an extra Mo atom in amorphous TiB2, relaxed from the largest voids, mean over sites | PBEsol on r2SCAN geometries (remark: the same calculation in r2SCAN missed its lab check; a learned potential made the glass; the glass settled further at some sites; single hops understate the barrier to diffusion) | migration barrier of the lowest-energy single hop, relative to its starting site: 2.52 eV | transition-state solution energy for the easiest hop, relative to bulk molybdenum: 1.61 eV
clean Si(100)-p(2×2) with buckled dimers, Si atom (bonded to 4 O) of intact adsorbed Si(OEt)4, coverage 0.85 per nm² | r2SCAN ΔSCF on r2SCAN+rVV10 geometries (remark: its lab check passed, but had no case like this; at best metastable, as a reacted form is lower) | Si 2p3/2 binding energy (referenced to the vacuum level of the adsorbate-free surface, calibrated to one measured line): 108.40 eV | XPS chemical shift of Si 2p3/2 from the substrate component: 4.16 eV | initial-state part of BE(Si 2p3/2) − BE(substrate Si 2p3/2): 2.08 eV | final-state term of ΔE<sub>B</sub>(Si 2p3/2) relative to the substrate peak: 2.08 eV
hexagonal MoP (No. 187), suspended (0001)-oriented film, 0.8 nm in thickness,, 5 atomic layers, both faces Mo-terminated, with 5.5 O atoms/nm² adsorbed in an ordered layer on the top face, 300 K, current along [11-20] | PBEsol + non-self-consistent spin-orbit coupling on rescaled r2SCAN geometries (remark: not checked against measurements) | width-normalized ballistic conductance at ΔE<sub>F</sub> = -0.2 eV: 7.60 G₀/nm | width-normalized ballistic conductance at ΔE<sub>F</sub> = -0.1 eV: 7.15 G₀/nm | width-normalized ballistic conductance at ΔE<sub>F</sub> = +0.1 eV: 5.16 G₀/nm | width-normalized ballistic conductance at ΔE<sub>F</sub> = +0.2 eV: 4.55 G₀/nm
glassy InGaZnO<sub>4</sub>, O atom (bonded to 2 Ga and 1 Zn; 2.43 Å from the defect) at interstitial H (charge -1; as a hydroxyl; nearest metals Zn at 2.5 Å, Zn at 2.5 Å, Ga at 2.7 Å, In at 2.9 Å and Ga at 3.0 Å) | r²SCAN (remark: not checked against measurements; a learned potential made the glass; it may ionize in a larger cell; metals trap two of the electrons, and in HSE06 such forms are almost never as stable as charge +1; without the cell's charged background, about 0.2 eV higher per unit of positive charge; with the core hole its sign may differ) | initial-state O 1s binding energy relative to the average for oxygen in the defect-free film: -0.13 eV | initial-state O 1s core-level shift (CLS) from the same atom's binding energy in the pristine structure: 0.02 eV
Be-doped rock-salt MgO (4 Be replacing Mg in 16 formula units), one quasi-random cell, (111) film at -2% biaxial strain, space group P1 | DD-PBE0 on r2SCAN+rVV10 geometries (remark: not checked against measurements; for one orientation of the dopants) | calculated bandgap: 7.97 eV
α-quartz SiO2(0001) with 9.7 geminal silanols per nm², C atom (in C11H25HfN3; bonded to 3 H and N; 3.5 Å above the adsorbate-free surface's top heavy atom) of reacted HfCp(NMe2)3 (turned into C11H25HfN3 (with H2 from the slab, on O)), coverage 0.70 per nm² | HSE06 ΔSCF on r2SCAN+rVV10 geometries (remark: its lab check passed, but had no case like this; other products may be lower) | C 1s binding energy (referenced to the vacuum level of the adsorbate-free surface, calibrated to one measured line): 292.41 eV
orthorhombic LaNiIn<sub>4</sub> (No. 63), r2SCAN structure, axes a < c < b | GGA-PBEsol | ballistic-limit conductance per cross-sectional area, current crossing the (001) plane: 0.421 ×10¹⁵ S/m² | ballistic-limit conductance per cross-sectional area, current crossing the (100) plane: 0.447 ×10¹⁵ S/m² | ballistic-limit conductance per cross-sectional area, current crossing the (010) plane: 0.313 ×10¹⁵ S/m² | ballistic-limit conductance per cross-sectional area, current crossing the (110) plane: 0.439 ×10¹⁵ S/m² | ballistic-limit conductance per cross-sectional area, current crossing the (101) plane: 0.435 ×10¹⁵ S/m² | ballistic-limit conductance per cross-sectional area, current crossing the (011) plane: 0.402 ×10¹⁵ S/m²
the gas-phase dissociative ionization e⁻ + SiMe(OEt)2 → SiMe(OEt) + OEt⁺ (rearranged) + 2 e⁻ | ωB97M-V//ωB97X-D3(BJ) (remark: not checked against measurements) | thermochemical threshold at 0 K: 9.40 eV
reaction Ru(chd)(CO)3* + O* → Ru(CO)3* + cyclo[CH(O)CH2CH2CHCHCH]* on Ru(10-15), chd: 1,3-cyclohexadiene | RPBE//rev-vdW-DF2 (remark: this method puts whole depositions too far uphill) | surface reaction energy ΔE, each adsorbate in its own cell: -0.34 eV
Σ19 (116)[1-10] symmetric tilt bicrystal of bcc Mo with H at the grain boundary, interstitial, 3.27 solute atoms per nm² | LAK + Landauer transport (remark: the same calculation in r2SCAN missed its lab check on pure metals' clean boundaries; may not be converged) | change in specific resistance relative to the clean grain boundary: -0.046 fΩ m² | resistance-area product: 0.850 fΩ m² | ⟨R⟩, average electron reflection probability: 50.4 % | area-normalized Landauer conductance: 0.5928 ×10¹⁵ S/m²
cubic Cu (No. 225), nitrogen atoms inserted at random interstitial positions, 5.8 per 100 lattice sites, atoms at rest, averaged over directions | r2SCAN + Kubo-Greenwood on PBEsol geometries (remark: not checked against measurements) | ρ<sub>res</sub>: 60.9 μΩ-cm | residual electrical resistivity normalized by defect concentration: 11 μΩ cm per % of sites
a (100) superlattice of rutile TiO2 and HfO2, 2 and 2 cation planes in turn, stress-free, space group Pc, the ideal rutile cell's axes, single domain at 0 K and fixed strain | GGA-PBEsol (remark: the same calculation in r2SCAN+rVV10 missed its lab check; the cell is polar, so this may be a frozen ferroelectric's response; undoped rutile TiO2 comes out much too soft) | effective dielectric permittivity across the layers for a field swing of ±1 MV/cm: 37.8 | electric-field-induced polarisation along the stacking direction at 1 MV/cm: 3.26 μC/cm2 | energy-storage density W at E = 1 MV/cm (E ⊥ layers): 1.62 J/cm³
orthorhombic Ni<sub>2</sub>Si (No. 62), Si_Ni-V_Ni pair | RPBE + transition-state theory with r2SCAN vibrations (remark: the same calculation in r2SCAN missed its lab check on diffusion in compounds) | base-10 logarithm of the c-axis defect diffusivity in cm²/s at 300 °C: -12.8
a-In–Ga–Zn–O with cation ratio In:Ga:Zn = 2:3:1, Ga atom (bonded to 4 O; 3.56 Å from the defect) at an O vacancy (charge +2; the missing O was bonded to 1 In and 2 Ga; nearest metals In at 2.1 Å, Ga at 2.3 Å, Ga at 2.5 Å, Ga at 2.6 Å and Ga at 3.5 Å) | HSE06 on r2SCAN geometries (remark: such values missed their lab check; a learned potential made the glass) | ⁷¹Ga quadrupole coupling constant (C_Q): 22.1 MHz
an interstitial O2 molecule in amorphous In-Ga-Zn oxide (In:Ga:Zn = 5:1:3), at a site beside a void where it rests at charge 0 as a triplet O2 molecule, with O bonded to no metal, and O bonded to no metal | DD-PBE0 (remark: a learned potential made the glass; not checked against measurements, and a related check on crystals missed; one site in one model) | (0/-2) CTL below the CBM: 0.23 eV | (0/-1) CTL below the CBM: 0.43 eV | (-1/-2) CTL below the CBM: 0.03 eV
monoclinic Ga<sub>2</sub>O<sub>3</sub>, substitutional Se on the O site (SeO), threefold (two octahedral Ga neighbors) O site, neutral, 1e20 defects/cm³, 300 K, relaxation-time approximation | r2SCAN + T-matrix and Boltzmann transport (remark: this method missed its lab check) | phonon frequency f_50 at 50% of the accumulated κ<sub>ph</sub>: 2.1 THz | cutoff phonon mean free path for 50% accumulation of κ<sub>lat</sub>: 92 nm
reactant complex of the gas-phase abstraction Pt(CH3)2(cod) + Cl → Pt(CH2)(CH3)(cod) + HCl, doublet; cod: 1,5-cyclooctadiene | ωB97M-V//ωB97X-D3(BJ) (remark: not checked against measurements) | H − H(separated reactants) at 298 K: -141.0 kJ mol⁻¹
cubic V (No. 229), neutral vanadium vacancy (Va<sub>V</sub>) | r2SCAN+rVV10 on rescaled r2SCAN geometries (remark: not checked against measurements; run without spin, though r2SCAN would give the crystal moments) | formation energy E<sub>f</sub>: 2.69 eV; vs expt.: V (bcc, Im-3m): vacancy formation energy 2.2 eV
gas-phase dissociation SnCl2(NHMe2)⁺ → SnCl2 + HNMe2⁺ | ωB97M-V//ωB97X-D3(BJ) (remark: not checked against measurements) | dissociation energy (T = 0 K): 0.87 eV
a-In–Ga–Zn–O with cation ratio In:Ga:Zn = 4:2:3, O atom (bonded to 1 In and 3 Zn; to 2 In and 1 Zn without the defect; 2.61 Å from the defect) at interstitial H (charge -1; as H on metal; nearest metals In at 1.7 Å, In at 2.1 Å, Zn at 2.9 Å, Ga at 3.0 Å and In at 3.1 Å) | r²SCAN (remark: such values missed their lab check; a learned potential made the glass; usually not the lowest form at this charge; the sign means little, as η is near 1) | ¹⁷O quadrupolar coupling constant C_Q: 3.85 MHz | η (EFG): 0.95
gas-phase ion-pair formation e⁻ + Mo(O)Me → MoMe⁺ + O⁻ + e⁻ | CCSD(T)//ωB97X-D3(BJ) (remark: not checked against measurements; some of this molecule's thresholds have a large triples correction) | thermochemical threshold at 0 K: 12.13 eV
wurtzite GaN co-doped with Ca (8.33% of cation sites) and Ti (8.33% of cation sites), stress-free, one quasi-random Ga40Ca4Ti4N48 cell | LDA (remark: not checked against measurements) | a lattice parameter: 3.212 Å | cell length c: 5.162 Å
hexagonal Pd<sub>2</sub>Si (No. 189), fluorine trapped by the palladium vacancy, the lowest of the inequivalent Pd sites, F next to 1 Si, including the vacancy's formation, F taken from F2 gas, removed Pd referred to the pure element | RPBE on rescaled r2SCAN geometries (remark: not checked against measurements) | dissolution energy neglecting zero-point vibrations: -0.29 eV | heat of solution with the ZPE correction calculated in r2SCAN: -0.27 eV
antipolar o-Hf<sub>0.5</sub>Zr<sub>0.5</sub>O<sub>2</sub> (Pbca) with Ge substituted at 6.25% of the cation sites, clamped to the polar phase's (111) plane at +2% biaxial strain, in its own lowest orientation, one quasi-random Hf15Zr15Ge2O64 cell | GGA-PBEsol (remark: not checked against measurements) | calculated bandgap (counting any defect levels): 3.24 eV
the gas-phase dissociative ionization e⁻ + Mo(iPrCp)H2 → Mo(iPrCp)H + H⁺ + 2 e⁻ | PBE0-D3(BJ)//ωB97X-D3(BJ) (remark: not checked against measurements; a ground state's spin is unsure) | thermochemical threshold at 0 K: 16.37 eV
hydroxylated monoclinic HfO<sub>2</sub>(-111) with 2.3×10¹⁴ cm⁻² terminal and 2.3×10¹⁴ cm⁻² bridging OH groups, reaction O-H* + Hf(NEt2)4 → O-Hf(NEt2)3* + HNEt2 (first ligand exchange), 1.31 nm² cell | r2SCAN+rVV10 (remark: crowded by its periodic images) | difference in zero-point energy between the transition state and the adsorbed state: -0.07 eV | ZPE correction to the apparent activation barrier, measured from the separated reactants: -0.08 eV
Σ73 (830)[001] symmetric tilt grain boundary in fcc Ir | RPBE (remark: not checked against measurements) | work of separation per unit area: 3.93 J/m²
C–W pair (neutral atoms, isolated), lowest electronic state found, spin-unrestricted | scalar-relativistic MP2 (remark: unlike r2SCAN's) | N<sub>α</sub> − N<sub>β</sub> at R = 0.6 Å: 0.00 | N<sub>α</sub> − N<sub>β</sub> at R = 0.7 Å: 0.00 | N<sub>α</sub> − N<sub>β</sub> at R = 0.8 Å: 4
Al(CH<sub>3</sub>)<sub>2</sub>BrCl* → Al(CH<sub>3</sub>)BrCl* + CH<sub>3</sub>* reaction on aluminum-terminated γ-TiAl(110) | rev-vdW-DF2 (remark: this method puts whole depositions too far uphill) | surface reaction energy ΔE, each adsorbate in its own cell: -0.21 eV
non-crystalline Si<sub>3</sub>N<sub>4</sub> with 4.3 surface NH<sub>2</sub> and 4.3 surface NH per square nanometer, reaction NH2* + CF3COOH → O2CCF3* + NH3, 1.16 nm² cell | rev-vdW-DF2//r2SCAN+rVV10 (remark: r2SCAN+rVV10 missed its lab check on barriers; its edge-sharing tetrahedra may be unusually reactive; one patch of a glass that a learned potential made; the slab has a lower form) | ΔE‡ (from the adsorbed state): 0.57 eV | ΔE<sub>TS</sub> (vs. separated reactants): -0.29 eV | largest barrier from any local minimum along the path: 0.84 eV
atomic F adsorbed on Ge(110), with one H on each top Ge atom, coverage 0.74 per nm² | rev-vdW-DF2//r2SCAN+rVV10 (remark: not checked against measurements; at best metastable, as a reacted form is lower in r2SCAN+rVV10; a bond of the surface opens) | ΔE<sub>ads</sub> (negative means binding): -3.11 eV | adsorption energy with respect to 1/2 F<sub>2</sub>(g): -1.93 eV
clean W(110), tetrakis(ethylmethylamido)hafnium adsorbed on a full inhibitor layer of butylphosphonic acid (bound by BuPO3H2 → PC4H10O3* + ½ H2; 5.4 per nm²), 1.48 nm² cell, gas at 10 Pa | transition-state theory on r2SCAN+rVV10 (remark: not checked against measurements; with estimated vibrations) | common logarithm of the fraction of sites occupied by the intact molecule at equilibrium at 250 °C, disregarding reactions: -10.5